## ferroelectric Pca2_1 ZrO2(001) film sandwiched between Mo(110) electrodes under short-circuit conditions, 8 cation planes thick, bcc Mo strained to fit the film, abrupt single-domain model, polarization counted from cubic fluorite, with 1/2 O removed and 1/2 N added for each outermost cation at its top interface, polarized away from the top interface
r2SCAN+rVV10 results
remark: not checked against measurements
out-of-plane polarization at the film center normalized to the bulk value: 101 %